DFT results

r2SCAN run on BaNiIrGe2 (I-4m2) finished: intraband plasma frequency = 3.63 eV, vF,rms = 4.60 ×10⁵ m/s, interconnect figure of merit ρλ = 18.2 ×10⁻¹⁶ Ω m², ωp,min = 2.88 eV, maximum plasma energy ħω_p = 3.95 eV, electrical resistivity times electron mean free path (ρ·λ) for transport along the best axis = 15.2 ×10⁻¹⁶ Ω m²
r2SCAN run on Pt5Cu2Au (Pbam) finished: intraband plasma frequency = 4.63 eV, vF,rms = 3.57 ×10⁵ m/s, interconnect figure of merit ρλ = 9.44 ×10⁻¹⁶ Ω m², ωp,min = 4.32 eV, maximum plasma energy ħω_p = 4.87 eV, electrical resistivity times electron mean free path (ρ·λ) for transport along the best axis = 8.84 ×10⁻¹⁶ Ω m²
r2SCAN run on Ti5TaFe4 (P4/mmm) finished: theoretical energy band gap = 0.0 eV
r2SCAN run on Sr2Pd4GeAs3 (P-4m2) finished: N_4d(EF) of Sr in states/(eV·Sr atom) = 0.38, N_4d(EF) of Pd in states/(eV·Pd atom) = 0.44, N_4s(EF) of Ge in states/(eV·Ge atom) = 0.14, N_4p(EF) of Ge in states/(eV·Ge atom) = 0.43, N_4s(EF) of As in states/(eV·As atom) = 0.057, N_4p(EF) of As in states/(eV·As atom) = 0.65
r2SCAN+rVV10 run on Cs3RbTl2I6 (C2/m) finished: Cs 5p orbital occupancy per atom = 6.0, cesium 5p band centre (filled states only, valence band top at zero) = -7.36 eV, Rb 4p orbital occupancy per atom = 6.0, rubidium 4p band centre (filled states only, valence band top at zero) = -9.74 eV, Tl 6s orbital occupancy per atom = 2.0, thallium 6s band centre (filled states only, valence band top at zero) = -3.60 eV
r2SCAN+rVV10 run on Cs4ZrO4 (P21/c) finished: electron density-of-states effective mass = 0.49 m₀, NC (300 K) = 8.5e+18 per cm³, E_CB2 − E_CB1 = 0.28 eV, hole eff. mass = 8.8 m₀, valence-band density-of-states effective mass = 13 m₀, VB effective density of states at 300 K = 1.2e+21 per cm³
r2SCAN + spin-orbit coupling run on Ca2InAlSe5 (Cmc21) finished: hole-band spin splitting = 11 meV, conduction-band spin splitting = 3 meV
r2SCAN run on Ti6Mn5Si (Pmmn) finished: fractional change in magnetic moment per fractional change in volume = 3.68, bulk modulus = 122 GPa
r2SCAN + spin-orbit coupling run on Ba3Ir2H12 (P-3m1) finished: hole-band spin splitting = 0.00 meV, valence-band spin-splitting coefficient α = 0.00 eV Å, conduction-band spin splitting = 0.00 meV, spin-splitting coefficient αCB = 0.00 eV Å
r2SCAN+rVV10 shifted to the HSE06 gap run on C16H16N2OS (P-1) finished: static refractive index n(0) = 1.84, ε_inf = 3.40, n(589 nm) = 1.92, zero-frequency electronic birefringence Δn(0) = 0.418, 589 nm birefringence = 0.496, Abbe coefficient = 15
r2SCAN run on Ca2NiIr3Si4 (P-4m2) finished: free-carrier plasma energy without interband screening = 4.04 eV, minimum unscreened plasma energy over polarizations = 2.34 eV, ħω of the lowest plasmon = 18.60 eV, plasmonic FOM (−Re ε/Im ε) at 633 nm = 0.86, solar absorptance of an opaque sample = 35 %, luminous transmittance of a 10 nm thick film = 37 %
r2SCAN run on V2CrMn (P4/mmm) finished: N_3d(EF) of V in states/(eV·V atom) = 0.55, N_3d(EF) of Cr in states/(eV·Cr atom) = 0.31, N_3d(EF) of Mn in states/(eV·Mn atom) = 0.36
r2SCAN run on Y3Sc2 (R-3m) finished: ρλ figure of merit along the worst transport axis = 64.1 ×10⁻¹⁶ Ω m²
r2SCAN run on ZrRh4Al3 (R-3m) finished: N_4d(EF) of Zr in states/(eV·Zr atom) = 0.48, N_4d(EF) of Rh in states/(eV·Rh atom) = 0.51, N_3p(EF) of Al in states/(eV·Al atom) = 0.22
r2SCAN+rVV10 run on Rb4SnSiSe6 (P1) finished: mean atoms-in-molecules (AIM) charge on Rb = 0.82 e, mean atoms-in-molecules (AIM) charge on Sn = 1.25 e, mean atoms-in-molecules (AIM) charge on Si = 2.20 e, mean atoms-in-molecules (AIM) charge on Se = -1.12 e
r2SCAN+rVV10 run on Ca2SiSe4 (Pnma) finished: pressure coefficient of the band gap dE_g/dP = 12.7 meV/GPa, theoretical derivative of the band gap with respect to ln V = -0.49 eV, theoretical direct-gap volume deformation potential aV = -0.46 eV, bulk modulus = 38.9 GPa
r2SCAN shifted to the HSE06 gap run on AcGeRuO6 (P-31c) finished: refractive index at 589 nm (E ⊥ c) = 2.34, c-axis refractive index at 589 nm = 2.21
r2SCAN run on CsCl-type TmCd finished: mean atoms-in-molecules (AIM) charge on Tm = 1.41 e, mean atoms-in-molecules (AIM) charge on Cd = -1.41 e
r2SCAN run on Sc3InSn2 (C2/c) finished: main component Vzz of the EFG tensor at In = 12.4 ×10²¹ V/m², In quadrupolar asymmetry parameter ηQ = 0.13, magnitude of CQ(In) = 231 MHz, highest In NQR frequency = 38.4 MHz, main component Vzz of the EFG tensor at Sn = 16.2 ×10²¹ V/m², Sn quadrupolar asymmetry parameter ηQ = 0.37
r2SCAN+U run on CaVSb2O8 (Cmmm) finished: pressure coefficient of the band gap dE_g/dP = 3.9 meV/GPa, theoretical derivative of the band gap with respect to ln V = -0.67 eV, theoretical direct-gap volume deformation potential aV = -1.18 eV, fractional change in magnetic moment per fractional change in volume = 0.30, bulk modulus = 172 GPa
r2SCAN+rVV10 run on Cd4MnS5 (R3m) finished: mh* (ab plane) = 3.9 m₀, hole effective mass along [001] = 0.94 m₀
r2SCAN shifted to the HSE06 gap run on CaAl2TiO6 (C2/c) finished: E_onset (direct absorption, α = 1/μm) = 5.71 eV, theoretical onset energy in excess of the band gap Eg = 0.09 eV, E_onset (direct absorption, α = 10/μm) = 6.11 eV, α at 589 nm (direct transitions only) = 0.00 per μm, ideal solar cell efficiency for a 0.5 μm thick absorber with direct absorption only = 0.0 %
r2SCAN+rVV10 run on C6H14CuN8O10 (P-1) finished: mean Cu Bader volume = 9.2 Å³, mean C Bader volume = 5.6 Å³, mean O Bader volume = 15.3 Å³, mean N Bader volume = 12.5 Å³, mean H Bader volume = 3.3 Å³
r2SCAN run on Sr4MgNb3O12 (Im-3m) finished: free-carrier plasma energy without interband screening = 2.18 eV, ħω of the lowest plasmon = 1.05 eV, extent of the optically clear region above the plasmon energy = 2.72 eV, solar absorptance of an opaque sample = 80 %, luminous transmittance of a 10 nm thick film = 96 %, average interband ε₂ between 800 and 2500 nm = 0.08